* hexagonal Co₃Li₅N₃ [#189]: r2SCAN energy of formation -0.36 eV/atom
* monoclinic KGeCl₃ [#11]: r2SCAN+rVV10 volume 27.6 Å³/atom
* orthorhombic FeCaO₃: PBE+U net moment 0.80 μB/atom
* hexagonal Al₂Ba₃Ge₃ [#189]: r2SCAN energy above competing phases 37 meV/atom